Computed values

At the r2SCAN ΔSCF on r2SCAN+rVV10 geometries level, a surface O atom (bonded to 2 Zn, and to In of the adsorbate; 0.2 Å above the adsorbate-free surface's top heavy atom) beside the adsorbed product of the step O-InMe2* + H2O → O-InMe(OH)* + CH4 (earlier: InMe3 binds at O-H and loses Me as CH4) on hydroxylated wurtzite ZnO(0001), with 5.6 bridging OH per nm² (coverage 0.92 per nm²) (remark: its lab check passed, but had no case like this; the slab has an unscreened polarization field; the product may have lower forms) shows a relaxation contribution to the O 1s chemical shift with respect to the substrate peak of -0.02 eV.